Rh3MgCa2, slab cut parallel to the (10-10) plane, about 10 Å thick (on the ordered crystal's own axes), with Ba for the outermost Ca; HISS; computed bandgap 0.00 eV
PtHf3S8 (P2/m, No. 10), nanosheet, 2 layers; r2SCAN meta-GGA; effective mass of electrons 0.57 m0